{"compound": "Sn3Pb3S2Se4", "space_group": "C2", "method": "r²SCAN", "remark": "doubtful: the cell and its end members may not have kept one structure", "energy of mixing from Pb3SSe2 and Sn3SSe2 in the Immm structure [meV/atom]": 2.130}